Computed values

V2CoNiSi2 (P-4m2), neutral Co antisite on the vanadium site (Co_V), 24-atom supercell | DFT-PBEsol (remark: doubtful) | total magnetic moment per cell 2.231 μB | highest spin moment of any atom 1.590 μB
CaLaPTe (R3m), neutral vacant La site (Va_La), 28-atom supercell | DFT-r2SCAN (remark: doubtful: the moment doesn't fit the electron count, so bands are partly filled on this k-mesh) | total magnetic moment per cell 2.498 μB | highest spin moment of any atom 0.493 μB
alpha-lead dioxide, Pb-site Fe (Fe_Pb), 12.5% Fe-doped | MS1 (remark: doubtful: the moment doesn't fit the electron count, so bands are partly filled on this k-mesh) | total magnetic moment per cell 2.344 μB | highest spin moment of any atom 1.816 μB
Sc2GaAlN4 (Pm), neutral vacant N site (Va_N) (next to 1 Al, 2 Ga and 1 Sc), 32-atom supercell | DFT-r2SCAN | total magnetic moment per cell 1 μB | highest spin moment of any atom 0.088 μB
24R-silicon carbide (R3m), Si-site Li (Li_Si) (site 4 of 8), 12.5% Li-doped | SCAN | total magnetic moment per cell 0.993 μB | highest spin moment of any atom 0.292 μB
B20 ruthenium monosilicide, Ru-site Cr (Cr_Ru), 1-in-16 replacement | r²SCAN+rVV10 | total magnetic moment per cell 2.018 μB | highest spin moment of any atom 2.309 μB
HfZrSn2Se8 (P-3m1), P substituting for Se (site 2 of 4), 1 in 24 | vdW-DF2 (remark: doubtful) | total magnetic moment per cell 0.957 μB
CdAl4P4Se (R3m), neutral Al antisite on the P site (Al_P) (site 1 of 4), 40-atom supercell | DFT-PBEsol (remark: doubtful) | total magnetic moment per cell 0.222 μB | highest spin moment of any atom 0.038 μB